r²SCAN gives GaRuO4 [Pnc2] a magnetic moment of 0.00 μ_B/atom.

r²SCAN predicts that Sr2GeTcO6 [Fm-3m] has a magnetic moment of 0.00 μ_B/atom.

r²SCAN gives SrCuO [P4/nmm] (remark: the magnetic order is undecided) a magnetic moment of 0.08 μ_B/atom.

r2SCAN+rVV10 predicts that MnSb2Se5 [P-1] (remark: the magnetic order is undecided) has a magnetic moment of 0.38 μ_B/atom.

r2SCAN+rVV10 gives BeGeW2Te6 [P-1] a magnetic moment of 0.00 μ_B/atom.

r2SCAN+rVV10 predicts that YAgTa2Te6 [P63/mcm] (remark: the magnetic order is undecided) has a magnetic moment of 0.00 μ_B/atom.

r²SCAN gives Ba2Fe3IrAs4 [P2] a magnetic moment of 0.23 μ_B/atom.

r²SCAN predicts that Ni6AlSi [Fm-3m] has a magnetic moment of 0.15 μ_B/atom.

r2SCAN+rVV10 predicts that Bi2PdHfO6 [P21/c] has a magnetic moment of 0.00 μ_B/atom.

r²SCAN predicts that SrLaAl [P63/mmc] has a magnetic moment of 0.00 μ_B/atom.

r²SCAN predicts that Li2TaO3 [I4/mmm] has a magnetic moment of 0.00 μ_B/atom.

r²SCAN gives V5Mn2Zn3 [Pmm2] (remark: the magnetic order is undecided) a magnetic moment of 0.04 μ_B/atom.